Simulation summary

* ThNa₂P₂ (P3̄m1, trigonal), Si substitutional on P (SiP), substitution level 1/18: HSE06 hybrid DFT computed largest gap near EF 0.880 eV, total spin magnetic moment of the cell 1 Bohr magnetons, highest spin magnetic moment among all atomic sites 0.184 Bohr magnetons
* Li₂Sb (P31c, trigonal), Cd substitutional on Li (CdLi) (13-fold site), substitution level 1/36: HSE06 hybrid DFT computed occupied-unoccupied gap 0.000 eV